Relaxed structures from a DFT study of these cases:
- Zr in place of one Rh atom in the top plane of the Rh(100) surface
- Zr in place of one Rh atom 1.8 Å below the Rh(100) surface
- Zr in place of one Rh atom 3.7 Å below the Rh(100) surface

They can include metastable forms, forms that only their symmetry keeps from distorting, and reference structures, such as a clean host or a free molecule. Many lattices were held, and may come from another functional. Learned potentials proposed many of the starting structures, and made any amorphous part.

A slab (47 Rh and 1 Zr atoms), relaxed in rev-vdW-DF2 with the first 16 atoms held:
48
Lattice="7.6136 0 0 0 7.6136 0 0 0 23" pbc="T T F"
Rh 1.903 0 5.5
Rh 5.71 0 5.5
Rh 0 1.903 5.5
Rh 3.807 1.903 5.5
Rh 1.903 3.807 5.5
Rh 5.71 3.807 5.5
Rh 0 5.71 5.5
Rh 3.807 5.71 5.5
Rh 0 0 7.403
Rh 3.807 0 7.403
Rh 1.903 1.903 7.403
Rh 5.71 1.903 7.403
Rh 0 3.807 7.403
Rh 3.807 3.807 7.403
Rh 1.903 5.71 7.403
Rh 5.71 5.71 7.403
Rh 1.903 0.001 9.3
Rh 5.71 0.005 9.295
Rh 3.812 1.903 9.295
Rh 7.609 1.903 9.295
Rh 1.903 3.806 9.3
Rh 5.71 3.802 9.295
Rh 3.808 5.71 9.3
Rh 7.612 5.71 9.3
Rh 1.903 1.903 11.18
Rh 5.71 1.904 11.223
Rh 0.006 3.813 11.217
Rh 3.801 3.813 11.217
Rh 1.903 5.71 11.232
Rh 5.71 5.71 11.18
Rh 0.006 7.608 11.217
Rh 3.801 7.608 11.217
Rh 0.009 1.903 13.098
Rh 3.798 1.903 13.098
Rh 5.71 3.815 13.098
Rh 5.71 7.605 13.098
Rh 1.904 3.819 13.152
Rh 0.012 5.71 13.152
Rh 3.795 5.71 13.152
Rh 1.904 7.601 13.152
Rh 3.833 0.026 14.958
Rh 7.588 0.026 14.958
Rh 1.904 1.903 14.956
Rh 5.711 1.903 14.968
Rh 3.833 3.781 14.958
Rh 7.588 3.781 14.958
Rh 5.71 5.71 14.956
Zr 1.905 5.71 15.215

A slab (47 Rh and 1 Zr atoms), relaxed in rev-vdW-DF2 with the first 16 atoms held:
48
Lattice="7.6136 0 0 0 7.6136 0 0 0 23" pbc="T T F"
Rh 1.903 0 5.5
Rh 5.71 0 5.5
Rh 0 1.903 5.5
Rh 3.807 1.903 5.5
Rh 1.903 3.807 5.5
Rh 5.71 3.807 5.5
Rh 0 5.71 5.5
Rh 3.807 5.71 5.5
Rh 0 0 7.403
Rh 3.807 0 7.403
Rh 1.903 1.903 7.403
Rh 5.71 1.903 7.403
Rh 0 3.807 7.403
Rh 3.807 3.807 7.403
Rh 1.903 5.71 7.403
Rh 5.71 5.71 7.403
Rh 1.904 -0.001 9.299
Rh 5.709 -0.001 9.299
Rh 0 1.904 9.312
Rh 3.807 1.903 9.266
Rh 1.904 3.808 9.299
Rh 5.709 3.808 9.299
Rh 0 5.71 9.266
Rh 3.807 5.71 9.301
Rh 1.92 1.904 11.211
Rh 5.694 1.904 11.211
Rh 0 3.823 11.211
Rh 3.807 3.808 11.222
Rh 1.905 5.71 11.222
Rh 5.709 5.71 11.222
Rh 0 7.598 11.211
Rh 3.807 7.612 11.222
Rh 3.807 1.904 13.146
Rh 1.922 3.826 13.135
Rh 5.691 3.826 13.135
Rh 0 5.71 13.146
Rh 3.807 5.71 13.135
Rh 1.922 7.595 13.135
Rh 5.691 7.595 13.135
Zr 0 1.903 13.225
Rh 1.946 1.904 15.033
Rh 5.668 1.904 15.033
Rh 0 3.849 15.033
Rh 3.807 3.825 14.977
Rh 1.921 5.71 14.977
Rh 5.693 5.71 14.977
Rh 0 7.572 15.033
Rh 3.807 7.596 14.977

A slab (47 Rh and 1 Zr atoms), relaxed in rev-vdW-DF2 with the first 16 atoms held:
48
Lattice="7.6136 0 0 0 7.6136 0 0 0 23" pbc="T T F"
Rh 1.903 0 5.5
Rh 5.71 0 5.5
Rh 0 1.903 5.5
Rh 3.807 1.903 5.5
Rh 1.903 3.807 5.5
Rh 5.71 3.807 5.5
Rh 0 5.71 5.5
Rh 3.807 5.71 5.5
Rh 0 0 7.403
Rh 3.807 0 7.403
Rh 1.903 1.903 7.403
Rh 5.71 1.903 7.403
Rh 0 3.807 7.403
Rh 3.807 3.807 7.403
Rh 1.903 5.71 7.403
Rh 5.71 5.71 7.403
Rh 1.904 0 9.31
Rh 5.709 0 9.31
Rh 0 1.884 9.298
Rh 3.807 1.903 9.31
Rh 1.923 3.807 9.298
Rh 5.691 3.807 9.298
Rh 0 5.73 9.298
Rh 3.807 5.711 9.31
Rh 1.933 1.874 11.25
Rh 5.681 1.874 11.25
Zr 0 3.806 11.233
Rh 1.933 5.739 11.25
Rh 5.681 5.739 11.25
Rh 0 0 11.252
Rh 3.807 0 11.258
Rh 3.807 3.807 11.252
Rh 1.897 0 13.185
Rh 5.717 0 13.185
Rh 0 1.901 13.194
Rh 3.807 1.91 13.185
Rh 1.906 3.807 13.193
Rh 5.708 3.807 13.193
Rh 0 5.713 13.193
Rh 3.807 5.704 13.185
Rh 3.807 0 14.998
Rh 1.908 1.899 15.021
Rh 5.706 1.899 15.021
Rh 0 3.807 15.007
Rh 1.908 5.714 15.021
Rh 5.706 5.714 15.021
Rh 0 0 15.063
Rh 3.807 3.807 15.063
